DFT results

We ran hybrid DFT (HSE06) on a S-for-Se substitution (site 2 of 2) in Cd2Mg2Se3Te (C2) (1-in-12 replacement) and found that its calculated widest gap near the Fermi level is 2.373 eV and its calculated gap between filled and empty levels is 2.373 eV. We ran HSE06+D3(BJ) on a neutral Li interstitial in AlCl3 (R-3) (32 atoms per supercell) and found that its calculated widest gap near the Fermi level is 6.679 eV and its calculated gap between filled and empty levels is 0.000 eV. When ZnCaPH (R-3m) is calculated with hybrid DFT (HSE06), the calculated widest gap near the Fermi level is 1.534 eV and the calculated gap between filled and empty levels is 1.534 eV. When a Lu-for-In substitution in corundum-type In2O3 (1-in-12 replacement) is calculated with DD-r²SCANH, the calculated widest gap near the Fermi level is 3.580 eV and the calculated gap between filled and empty levels is 3.580 eV. Experiment gives undoped In2O3 (corundum (α), R-3c) an optical gap of 3.7 eV. When a Se-for-Ta substitution in wolframite-type TaScO4 (1-in-4 replacement) is calculated with DD-r²SCANH, the calculated widest gap near the Fermi level is 2.449 eV, the calculated gap between filled and empty levels is 2.101 eV, the net spin moment of the cell is 1 μB and the largest spin moment on one atom is 0.165 μB. We ran hybrid DFT (HSE06) on Zn3HgS3Te (Cm) and found that its calculated widest gap near the Fermi level is 0.905 eV and its calculated gap between filled and empty levels is 0.905 eV. We ran hybrid DFT (HSE06) on a Cr-for-Cu substitution in cubic Cu3N (doped with 4.17% chromium) and found that its calculated widest gap near the Fermi level is 0.508 eV, its calculated gap between filled and empty levels is 0.508 eV and its net spin moment of the cell is 5 μB. In the lab, undoped Cu3N (Pm-3m) shows a band gap of 1.75 eV. When a Hg-for-Zn substitution (site 5 of 5) in Zn5CdSe4Te2 (Cm) (1-in-15 replacement) is calculated with GW (G₀W₀@r²SCAN), the calculated widest gap near the Fermi level is 1.511 eV and the calculated gap between filled and empty levels is 1.511 eV. We ran hybrid DFT (HSE06) on a neutral Al vacancy (next to 4 P) in Al2GaP2Sb (Imm2) (30 atoms per supercell) and found that its calculated widest gap near the Fermi level is 1.226 eV and its calculated gap between filled and empty levels is 0.000 eV. When a Sr-for-Ca substitution in CaKCl3 (Cmcm) (1-in-6 replacement) is calculated with DD-r²SCANH (remark: doubtful: the step to a band edge, which was taken from another method's bands, may not hold here), the calculated widest gap near the Fermi level is 8.802 eV and the calculated gap between filled and empty levels is 8.802 eV. We ran r²SCAN50 on neutral antisite Ge on the Si sublattice (next to 4 Sn) in Sn5GeSi4 (Cm) (30 atoms per supercell) and found that its calculated widest gap near the Fermi level is 2.440 eV and its calculated gap between filled and empty levels is 2.440 eV. We ran hybrid DFT (HSE06) on Cl substituting for O (site 1 of 4) in LaCrO4 (P21/c) (1 in 16) (remark: doubtful) and found that its calculated widest gap near the Fermi level is 2.019 eV.